When the reaction Rh(acac)(CO)2* + O* → Rh(CH3C(O)CHC(CH2)O)(CO)2* + OH* on Rh(211) precovered with 7.9 O per nm² (1.78 nm² cell, acac: acetylacetonate) is calculated with optB88-vdW//rev-vdW-DF2 (remark: the same calculation in rev-vdW-DF2 missed its lab check on clean surfaces' barriers; the surface itself rearranges; the layer rearranges into a higher form than its reference, and a lower one may exist; the barrier may be too high, as the path starts above the reactants' lowest state), the reaction barrier referenced to the separately adsorbed reactants is 1.80 eV.